First-principles data

At the HSE06 on r²SCAN geometries level, a Ga atom (bonded to 4 O; 3.65 Å from the defect) at an O vacancy holding one H (charge -1; as H on metal; the missing O was bonded to 1 In and 2 Ga; nearest metals Ga at 1.6 Å, Ga at 2.0 Å, In at 2.2 Å, Ga at 3.3 Å and Ga at 3.3 Å) in amorphous indium gallium oxide with an atomic In:Ga ratio of 1:5 (remark: such values missed their lab check; a learned potential made the glass; metals trap two of the electrons, and in HSE06 such forms are almost never as stable as charge +1) shows a quadrupole coupling C_Q of ⁷¹Ga of 8.3 MHz.